OH-terminated amorphous SiO2 (4.1 OH nm⁻²), reaction O-H* + SiH2I2 → O-SiHI2* + H2 (first ligand exchange), in-plane supercell area of 1.45 nm²
functional: transition-state theory on HSE06-D3(BJ)//r²SCAN+rVV10 with a CCSD(T) cluster correction
remark: r2SCAN+rVV10 missed its lab check on barriers; a lower path may exist; one patch of a glass that a learned potential made
log10(r/s⁻¹) per free site from the gas at 1 Torr and 100 °C: -9.9
log10(r/s⁻¹) per free site from the gas at 1 Torr and 200 °C: -7.9
log10(r/s⁻¹) per free site from the gas at 1 Torr and 300 °C: -6.6
log10(r/s⁻¹) per free site from the gas at 1 Torr and 400 °C: -5.7
decadic logarithm of the unimolecular rate constant (s⁻¹) for reaction of the adsorbed complex at 100 °C: -9.3
decadic logarithm of the unimolecular rate constant (s⁻¹) for reaction of the adsorbed complex at 200 °C: -5.0